First-principles data

ordered HgS₀.₈Te₀.₂ in I-4 was studied in r2SCAN, where its formation enthalpy equals -0.18 eV atom⁻¹. Within HSE06@PBE, ordered MoTe₁.₇₅Se₀.₂₅ in Cm (-2.4% biaxial strain in the (100) plane) is found to have a calculated E_g of 1.06 eV. Within PBEsol, ordered Mo₀.₅W₀.₅Co₂Ni in Cmmm (+1.2% biaxial strain in the (010) plane) is found to have a mean density of states in a window of roughly ±0.2 eV centred on E_F of 1.214 states/eV per atom, a strain energy per atom of 3.619 meV per atom and an average in-plane normal stress (+ tensile, − compressive) of 4.077 GPa. Within SevenNet-0 (machine-learned potential), PdCo₂TiSi₄ in Pm is found to have a formation enthalpy of -0.53 eV atom⁻¹.